Crystal & Symmetry & System & Method & Remark & Number of surviving Si vacancies \\
\hline
Si & #227 & Si PKA, bonded to 4 Si, 144-atom cell at 0 K, kicked about 3° off [311], 32° from pointing at a bonded neighbour, on a line that passes 1.2 Å from the Si atom 2.0 Å ahead, one trajectory after a recoil of 11.9 eV & r2SCAN molecular dynamics & an atom ends near the limit at which its site counts as vacant; from the last frame, without relaxing & 0.00 \\